DFT results

3C-SiC (F-43m) with Sn on 3.7% of the Si sites (1.8×10²¹ cm⁻³), periodic array of neutral dopants, at the undoped r2SCAN lattice, site symmetry -43m; r²SCAN (remark: not checked against measurements); mean bond distance between the tin atom and its first neighbours 2.071 angstrom; displacement of the Sn atom from its ideal lattice site 0.00 angstrom; average distance from the original host atom to its nearest neighbors before substitution 1.887 angstrom
InGaZnO4:Sn (R3m, 11.1% substitution on the Zn site, [Sn] = 1.4×10²¹ cm⁻³), crystal with Ga and Zn in separate layers, periodic array of neutral dopants, at the undoped r2SCAN lattice, site symmetry m; r²SCAN (remark: not checked against measurements; the cell's shape limits the site symmetry); mean bond distance between the tin atom and its first neighbours 2.107 angstrom; smallest interatomic separation between Sn and its nearest neighbors (NN) 2.100 angstrom; longest Sn nearest-neighbor bond length 2.112 angstrom; displacement of the Sn atom from its ideal lattice site 0.01 angstrom; average distance from the original host atom to its nearest neighbors before substitution 1.987 angstrom